{"formula": "CaSc4Rh5", "sg": "P4/mmm", "xc": "r2SCAN", "E_f [eV atom⁻¹]": -0.94}
{"formula": "Al₃Pt₇O₆", "sg": "R-3m, no. 166", "xc": "r²SCAN, intrinsic part, bands filled at 300 K", "r2SCAN spin Hall conductivity with spin polarization parallel to the spin current [ħ/e S/cm]": 643, "spin-Hall conductivity (SHC) at the r²SCAN level [ħ/e S/cm]": 579}
{"formula": "AlIn₂Sb₃", "sg": "I-4m2, no. 119", "xc": "r²SCAN+rVV10", "magnetization M [μ_B/atom]": 0.00}
{"formula": "YPSe₄(011) surface", "sg": "P-1, no. 2", "xc": "r²SCAN+rVV10", "γ_surf [J m-2]": 0.24}
{"formula": "wolframite indium orthotantalate", "xc": "HSE06", "calculated energy gap [eV]": 5.34}
{"formula": "BiIn₂K₂Sb", "sg": "P4/nmm, no. 129", "xc": "r²SCAN+rVV10", "magnetization M [μ_B/atom]": 0.00}
{"formula": "(SF3)(BF4)", "sg": "Pnma", "case": "element: S", "xc": "the Bethe-Salpeter equation for an X-ray absorption spectrum (on r²SCAN's bands)", "Bethe–Salpeter S 1s photoabsorption cross section at the lowest-energy peak [Mb]": 1.42}
{"formula": "Sc3Hf4Ir4Pt3Sb7", "sg": "R3m", "xc": "r2SCAN", "shear modulus of elasticity [GPa]": 70, "E-modulus [GPa]": 182}
{"formula": "Ra2HgSn", "sg": "Pmma", "xc": "r2SCAN", "bulk modulus K [GPa]": 22}
{"formula": "Lu₂GeO₅", "sg": "Pnnm, no. 58", "xc": "HSE06, on the structure from r²SCANh", "HSE06 electronic dielectric constant": 2.93}
{"formula": "GaCs₆O₃", "sg": "Immm, no. 71", "xc": "r2SCAN", "average volume per atom [A^3/atom]": 62.8}
{"formula": "tripotassium orthovanadate", "sg": "P2₁3, no. 198", "xc": "HSE06", "calculated minimum direct energy gap [eV]": 5.75}
{"formula": "lanthanum scandium gallium garnet", "sg": "Ia-3d, no. 230", "xc": "r2SCAN", "bulk modulus K [GPa]": 152}
{"formula": "Zr4Pd2O", "sg": "Fd-3m", "xc": "PBEsol", "density [g/cm3]": 8.31, "signed distance to the hull of all other phases (positive above) [meV/atom]": 4, "electronic density of states at the Fermi level N(EF) [per eV per atom]": 1.10}
{"formula": "fluorite-type radium difluoride(111) surface", "xc": "r2SCAN", "γ_surf [J m-2]": 0.31}
{"formula": "PtPSCl", "sg": "Pc", "xc": "r2SCAN", "density [g/cm3]": 5.20, "signed distance to the hull of all other phases (positive above) [meV/atom]": -52, "crystal binding energy relative to isolated atoms [eV atom⁻¹]": 4.07}